DFT results

Task: estimate the GFN1-xTB (tight binding) result for ZrSi4C5 (space group #160).
Answer: theoretical smallest direct gap 0.908 eV

Q: What does r2SCAN-L give for SrScAg2Ga2 (space group P-3m1)?
A: The density of states within about 0.2 eV of the Fermi energy is 0.510 states/eV per atom.